DFT results

- La$_{3}$Fe$_{2}$Sb$_{3}$O$_{14}$ (space group R-3m): DFT (PBEsol) near-Fermi-level density of states (DOS, window half-width ≈ 0.4 eV) 0.273 states/eV per atom, spin polarization ratio near the Fermi energy -92.56 %, largest atomic spin magnetic moment 3.677 μB
- Nb8Pd (space group I4/mmm), neutral H interstitial, 27-atom cell: r²SCAN+rVV10 near-Fermi-level density of states (DOS, window half-width ≈ 0.4 eV) 0.813 states/eV per atom
- TaCoNiSi3 (space group R3m), Al substituting for Si (next to 3 Co and 1 Ni), 1 in 12: HISS+SOC near-Fermi-level density of states (DOS, window half-width ≈ 0.4 eV) 0.123 states/eV per atom
- CsScGeBr$_{6}$ (11-20) (space group P312), film 10.5 angstroms in thickness: DFT (PBEsol) γ$_{surf}$ 0.15 J/m²
- NbRhCoGa (110) (space group F-43m), film 8.6 angstroms in thickness: BEEF-vdW (remark: doubtful) work function 4.60 eV
- Ni$_{2}$Zn$_{3}$Ge (space group Fd-3m), iron-for-nickel substitution (Fe$_{Ni}$), 1 of 8 replaced: BEEF-vdW near-Fermi-level density of states (DOS, window half-width ≈ 0.4 eV) 0.378 states/eV per atom, spin polarization ratio near the Fermi energy -11.45 %, largest atomic spin magnetic moment 1.595 μB
- Ni$_{3}$Fe (11-20) (space group R-3m), film 6.2 angstroms in thickness: HSE12s (remark: doubtful: it includes the strain energy of another functional's geometry) γ$_{surf}$ 1.14 J/m²
- ordered Cd$_{0.2}$Zn$_{0.8}$Se$_{0.8}$Te$_{0.2}$ (space group I-4m2): Stillinger-Weber (force field) bulk modulus B$_{0}$ 67 GPa